DFT results

formula & case & functional & remark & effective correlation energy U [eV] \\
\hline
N_O defect in amorphous InGaZnO$_{4}$ with a low mass density of 5.24 g cm⁻³ & at an O site with original bond lengths of 1.80 and 1.87 Å (Ga–O) and 1.95 Å (Zn–O) & HSE06 & a learned potential made the glass; not checked against measurements, and a related check on crystals missed; a single hole may be bound too weakly; one site in one model & 0.89 \\